DFT results

1. CoScTe (space group F-43m), (111) surface, no spin: r²SCAN (remark: may be polar) surface energy 1.41 J/m2
2. MgIn<sub>2</sub>(P<sub>2</sub>S<sub>6</sub>)<sub>2</sub> (space group P2): HSE theoretical band gap 2.21 eV
3. Re<sub>3</sub>Ir (space group P6<sub>3</sub>/mmc): r²SCAN shear modulus 219 GPa, Young's modulus 553 GPa
4. KBa<sub>2</sub>O(AsO<sub>4</sub>) (space group I4/mcm): HSE formation energy -2.19 eV/atom
5. Y<sub>2</sub>AgGaO<sub>5</sub> (space group P31m), (11-21) surface plane: r²SCAN surface energy 1.26 J/m2
6. Zn4(NH2)(OH)2F5 (space group Pm): derived from HSE06, and from the study of self-trapping (r²SCAN+rVV10, with the carrier's self-interaction removed), with any spin-orbit correction theoretical band gap, with any spin-orbit shift, less the depth of the self-trapped hole's level 2.76 eV
7. ScClF2 (space group C2/m): HSE06+D3 theoretical band gap 5.76 eV
8. WPt<sub>3</sub> (space group Cm): r²SCAN magnetic moment 0.00 μB/atom
9. Ba<sub>6</sub>Mo<sub>5</sub>O<sub>20</sub>(BO<sub>3</sub>) (space group P-1): r²SCANh volume 16.9 Å³/atom
10. Ti<sub>2</sub>InO (space group P-3m1): r²SCAN formation energy -1.37 eV/atom
11. K<sub>14</sub>Pb<sub>17</sub>O<sub>24</sub> (space group P1): r²SCAN density 6.12 g/cm³, energy above competing phases 26 meV/atom, cohesive energy 3.68 eV/atom
12. NASICON-type NaTi<sub>2</sub>(AsO<sub>4</sub>)<sub>3</sub>: DD-r²SCANH with spin-orbit coupling excess of the least direct gap over the band gap by DD-r2SCANH 0.00 eV